DFT results

compound  space group  system  functional  result
Y₂HfTiO₇  Cm  +0.5% biaxial strain in the (100) plane  PBEsol  hole conductivity effective mass (directional harmonic mean) 1.496 mₑ; E_strain 0.197 meV/atom; mean in-plane stress σ_∥ (positive = tensile) 0.586 GPa
SrCaO₂  R3̄m  +2.4% uniaxial strain along [0001], other dimensions held  r²SCAN  hole conductivity effective mass (directional harmonic mean) 0.913 mₑ; E_strain 5.364 meV/atom; σ_uniaxial (tensile > 0) 4.611 GPa